monoclinic hafnia in P21/c, No. 14, In replacing Hf complexed with a vacant O site (In_Hf–Va_O), charge state +1, at the O site coordinated by 3 Hf at 2.04–2.14 Å by r2SCAN meta-GGA (remark: such values missed their lab check, which had only other elements; the frozen core may make Hf's shifts 10 to 20% too large) -> initial-state Hf 4f binding-energy shift from the perfect crystal (one atom 2.8 Å from the defect's centre) 0.25 eV, initial-state Hf 4f binding-energy shift from the perfect crystal (one atom 3.2 Å from the defect's centre) 0.38 eV, initial-state Hf 4f binding-energy shift from the perfect crystal (one atom 4.4 Å from the defect's centre) 0.02 eV, initial-state Hf 4f binding-energy shift from the perfect crystal (one atom 5.2 Å from the defect's centre) 0.44 eV
ordered Hf0.5Zr0.5O2 in Pc, No. 7, C replacing O (C_O), polar orthorhombic polymorph, (001) planes occupied alternately by hafnium and zirconium, defect of net charge +2 at the oxygen position 2.12 to 2.24 Å from 2 Hf and 2.15 to 2.26 Å from 2 Zr by r2SCAN meta-GGA (remark: such values missed their lab check, which had only other elements; the frozen core may make Hf's shifts 10 to 20% too large) -> initial-state Hf 4f binding-energy shift from the perfect crystal (one atom 2.1 Å from the defect's centre) -0.32 eV, initial-state Hf 4f binding-energy shift from the perfect crystal (one atom 3.0 Å from the defect's centre) 0.27 eV